TiLiN2 in I-42d; r2SCAN meta-GGA; volume: 12.6 Å³ per atom
monoclinic CoNa2SiO4; r2SCAN meta-GGA; bipolar splitting: 0.00 eV
Rb2KInF6 in P21/c; r2SCAN meta-GGA; formation energy: -3.00 eV per atom
PbSr2Rb2Te in P4mm; r2SCAN meta-GGA; calculated band gap: 0.24 eV
AlSbOF6 in C2/m; HSE06 hybrid DFT; calculated least direct gap: 5.12 eV
Nb5AuBeGa in Fmmm; r2SCAN meta-GGA; formation energy: -0.23 eV per atom
Ti2HfN3Cl3 in Aea2, treated as non-magnetic; r2SCAN+rVV10; bulk modulus: 44 GPa
double perovskite IrFeLa2O6; r2SCAN+U; density: 8.29 g/cm³; energy above competing phases: 29 meV/atom
Lu3SbF12 in P3m1; r2SCAN meta-GGA; volume: 14.2 Å³ per atom
HfThN3 in Pbam; r2SCAN meta-GGA; volume: 14.3 Å³ per atom
Zn3LiRbO4 in Cm; r2SCANh; magnetic moment: 0.00 μB per atom
V11Ga2Al3 in P-4m2; DFT (PBE); volume: 13.9 Å³ per atom